[r²SCAN] C3Ta2Ti (103) surface (Immm): adsorption energy of F by r2SCAN = -1.462 eV
[r²SCAN] BeCu16Ge8S32Zn7 (221) surface (P-42m) (remark: may be polar): surface energy = 0.61 J/m²
[r²SCAN] Al31Os (Pm-3m): formation energy = -0.04 eV per atom
[r²SCAN] Ag9BaMg2 (I4_1/amd): bulk modulus = 67 GPa
[r²SCAN] BaCs2O6P2 (01-12) surface (R-3m): ionization energy = 4.33 eV
[r²SCAN] AuCa (Pm-3m): shear modulus = 21 GPa, Young's modulus = 55 GPa
[r²SCAN] Fe3TcZr2 (P6_3/mmc): formation energy = -0.22 eV per atom
[r2SCAN+rVV10] K6Si2O7 (P21/c): magnetic moment = 0.00 μB per atom
[r²SCAN] Co3ScZn9 (001) surface (C2/m): surface energy = 1.41 J/m²
[r2SCAN+rVV10] CdTe3Zn2 (Cc): formation energy = -0.52 eV per atom
[r²SCAN] Ba24CrZr5O36 (P-1), (10-1) surface (remark: may be polar): surface energy = 0.72 J/m²
[r2SCAN with independent particles and HSE06's gap, where absorption reaches 1 per μm] Sr14Sn3As12 (R3), gap: HSE06, wavelength: 589, thickness: 500 (remark: by direct transitions alone, 0.05 eV above the indirect gap): photon energy at which absorption reaches 1 per μm = 1.53 eV
[the study of doping limits (r2SCAN, against HSE06's band edges)] tetragonal OSZr (P4/nmm): n-type doping limit below the conduction-band bottom = -0.99 eV, p-type doping limit above the valence-band top = 0.27 eV
[r²SCAN] CeRuTm (Pnma) (remark: 4f moments left out): magnetic moment = 0.00 μB per atom
[r²SCAN] Fe2CoB2 (Cmmm), (041) surface: work function = 4.75 eV
[r²SCAN] Sr3La4O9 (R3), (01-12) surface: surface energy = 0.85 J/m²